Computed values

Crystal  Space group  Theory  V/N [Å³ per atom]
ordered ZnS₀.₅Se₀.₅  P6₃mc  GGA-PBE  21.9